TiNi5 in F-43m / r2SCAN / formation energy: -0.20 eV per atom
ordered CoGa0.75Al0.25 in R-3m, under 1.5 GPa pressure / HSE06 / density of states within about 0.2 eV of the Fermi level: 0.250 states/eV per atom
TaCoRuAl5 in Pmm2 / MACE-MPA-0 (machine-learned potential) (remark: doubtful: it relaxed to a cell whose proportions differ from the given one's by over 8%) / lowest optical phonon at the zone centre (negative if imaginary): 57.83 cm⁻¹
C7H5NS5 in P-1 / r2SCAN+D4 / hole mass (harmonic mean over directions): 1.749 m_e
PbFI, 2D form / r2SCAN / lowest optical phonon at the zone centre (negative if imaginary): 39.92 cm⁻¹
Y3NbO7 in Cmcm, +1.6% biaxial strain in the (001) plane / r2SCAN (remark: doubtful) / electron effective mass: 1.54 electron masses
CoNiW2P4 in P-3m1 / PET-OMat-S (machine-learned potential) / volume: 13.4 Å³ per atom
C8H10N2 in P2_1/c / HISS / electron effective mass: 1.44 electron masses